Compound & Space group & System & Theory & Remark & Result \\
\hline
the gas-phase reaction ZrF4 → ZrF3 + F & - & - & r2SCAN+rVV10//PBE0-D3(BJ) & not checked against measurements & ΔrH(298 K) 653.9 kJ/mol \\
a-In–Ga–Zn–O with cation ratio In:Ga:Zn = 1:3:6 & - & H atom (neighbours Zn at 1.65 Å (which has 3 O), In at 1.92 Å (5 O); nearest O at 2.50 and 2.55 Å) at an O vacancy holding one H (charge -1; as H on metal; the missing O was bonded to 1 In, 2 Ga and 1 Zn; nearest metals Ga at 1.7 Å, Ga at 1.7 Å, Zn at 1.9 Å, In at 2.6 Å and Ga at 3.2 Å) & r2SCAN & such values missed their lab check, which had only other elements; a learned potential made the glass; metals trap two of the electrons, and in HSE06 such forms are almost never as stable as charge +1 & ²H quadrupolar coupling constant (C_Q) 0.078 MHz; asymmetry ηQ of the quadrupole coupling tensor 0.09 \\
fluorinated monoclinic HfO₂(1̄11) with a surface F density of 18.3 × 10¹⁴ cm⁻² & - & surface O atom (bonded to 3 Hf; 3.2 Å below the adsorbate-free surface's top heavy atom) beside intact adsorbed SiMe2(NMe2)2, areal coverage of 0.76 per square nanometer & PBEsol ΔSCF on r2SCAN+rVV10 geometries & its lab check passed, but had no case like this; the surface is metastable, as it has a lower form; a bond of the surface opens & O 1s XPS binding energy referred to the vacuum level of the surface before adsorption and calibrated to a single measured peak 537.45 eV; binding energy offset of the oxygen 1s photoemission peak from the substrate's own peak -0.38 eV \\
ordered Hf₀.₅Zr₀.₅O₂ & Pc & Co replacing Hf (Co_Hf), alloy with ordered site occupancies, energetically preferred defect structure taken separately for each charge & r2SCAN & not checked against measurements & triple acceptor level (-2/-3) above Ev 4.24 eV; pressure coefficient of ε(-2/-3) − EV 21 meV/GPa; rate of change with pressure of EC − ET for the (-2/-3) level -8 meV/GPa \\
substrate-free HfO₂ film with a thickness of 6 cation layers, cut parallel to the (001) plane of the polar Pca21 crystal & - & 1 Ti_Hf per 1×2 surface cell (52 Å²) in cation layer 1 from the P+ surface, 2 × (OH⁻ on P+, H⁺ on P−) adsorbed per cell, polar axis ∥ [001] & LDA on r2SCAN+rVV10 geometries & the same calculation in r2SCAN+rVV10 missed its lab check & segregation energy ΔE_seg with respect to the slab's middle layers (negative values favour segregation) -0.972 eV per Ti \\
(101) surface of α-cristobalite SiO₂ with a single-silanol density of 4.9 nm⁻² & - & O atom (in Cl2HHfO2; bonded to O and Hf; accepting an H bond from O) of the adsorbed product of the step O-HfCl3* + H2O2 → O-HfCl2(OOH)* + HCl (earlier: HfCl4 binds at O-H and loses Cl as HCl), areal coverage of 0.61 per square nanometer & r2SCAN ΔSCF on r2SCAN+rVV10 geometries & not checked against measurements; the product may have lower forms; less sure, as electrons probably drifted into a level that the hole pulls down & O 1s core-level shift with respect to O bound to H and another O in gaseous H₂O₂ -1.71 eV; final-state (screening) part of the O 1s shift (relative to O bonded to H and O in gaseous H2O2) -2.19 eV \\
InN & P63mc & I2 stacking fault on (0001), with 2×10²⁰ free holes per cm³ & r2SCAN & - & normal displacement across the fault (positive for expansion) 0.039 Å \\
gaseous SiF4(NMe3)⁻ & - & doublet, in loosely held pieces, anion of: tetrafluoro(trimethylamine)silicon & ωB97X-D3(BJ) & the ion is at best metastable & energy of zero-point vibrations 3.593 eV \\